DFT results

Compound & Space group & Case & Theory & Remark & Ionization energy [eV] \\
\hline
ordered In0.8Ga0.2As0.8Sb0.2 (100) & Imm2 & 8.6 Å slab & PBEsol & - & 4.69 \\
Cs2AuMnBr6 (100) & I4/mmm & 3.9 Å slab & r2SCAN & - & 6.22 \\
NaIBr2 (11-20) & P63/mmc & 11.5 Å slab & HSE06 & - & 6.68 \\
KLiO (110) & Cmce & 12.8 Å slab & HSE06 & - & 3.36 \\
SnGeBi2Se5 (010) & Cm & 11.6 Å slab & SCAN+rVV10 & - & 4.89 \\
Y2O3 & - & film, in (001) orientation,, approximately 13 Å thick, with Gd on the outermost Y sites & r2SCAN & - & 3.92 \\
Sb2SeTe2 & - & sheet & PBEsol & - & 5.13 \\
YMoN3 (010) & Pmc21 & 11.8 Å slab & HSE06 & - & 5.59 \\
GaSF & - & neutral gallium monovacancy in a sheet, 48-atom host supercell & r2SCAN+D3(BJ) & doubtful & 7.15 \\
MgZnSSe & P63mc & (10-10) surface, 6.9 Å film & N12-SX & - & 6.48 \\
ordered ScSbSe1.5Te1.5 & - & two-dimensional structure & r2SCAN & doubtful & 5.11 \\
KLi2Sb (100) & Pmmn & 14.2 Å slab & WC & - & 3.81 \\
Ba2TiSe4 & - & film, in (100) orientation,, thickness t ≈ 7 Å (ordered-cell indices), S substitution at the outermost Se sites & r2SCAN & doubtful: the smearing may have much effect on the result & 4.20 \\
Ge2Sb2SeTe4 (010) & Cm & 5.9 Å slab & PBEsol & - & 4.46 \\
AuSnInSe3 (110) & Cmcm & 11.5 Å slab & HISS+SOC & - & 5.87 \\
Na2CdSnS4 & I-4 & (100) surface, 12.9 Å film & HSE06 & - & 6.66 \\
RbBiF6 (11-20) & R-3 & 15.7 Å slab & TM & - & 9.72 \\
ordered MoS0.5Se0.5Te & Cm & two-dimensional structure, layer number N = 1 & r2SCAN+D3(BJ) & doubtful & 5.33 \\
Sr2NF (001) & Fd-3m & 5.3 Å slab & r2SCAN+D4 & - & 2.31 \\
Y2CrMnO6 (010) & P21/c & 5.6 Å slab & HSE06 & not the ground state & 5.72 \\
Hf2RuPdBi2 (010) & I-42d & 4.5 Å slab & r2SCAN & - & 4.06 \\
ordered Cd0.5Zn0.5S (010) & Cm & 9.8 Å slab & HISS & - & 6.98 \\
Cs4PtO4 & - & film, in (010) orientation,, thickness t ≈ 13 Å (ordered-cell indices), Se substitution at the outermost O sites & r2SCAN & - & 3.91 \\
RbCdIrCl6 & P312 & (11-20) surface, 6.5 Å film & TASK & - & 6.54 \\
SrZnO2 (010) & Pna21 & 10.8 Å slab & PBEsol & - & 4.06 \\
VTeI & P21/m & sheet, 2 layers & LDA & - & 4.92 \\
monoclinic RuP4 (010) & - & 11.6 Å slab & EV93 & - & 4.83 \\
Pb4SnS4Se & Imm2 & (010) surface, 5.9 Å film & HSE06 & - & 4.67 \\
Ca2RuH6 & Fm-3m & (111) surface, 16.4 Å film & r2SCAN+D3(BJ)-ATM & - & 4.07 \\
Ag2HgSiSe4 (100) & I-42m & 11.7 Å slab & PBEsol & - & 5.86 \\
KInS (001) & Cmcm & 6.0 Å slab & r2SCAN+rVV10 & - & 4.03 \\
MgCd2O3 & Cmc21 & (100) surface, 15.8 Å film & LDA & - & 6.17 \\